First-principles data

VFe2AlB4 (Pmmm, No. 47) by r²SCAN -> elastic constant C11 429 GPa, elastic constant C12 135 GPa, elastic constant C13 104 GPa, elastic constant C22 554 GPa, elastic constant C23 120 GPa, elastic constant C33 490 GPa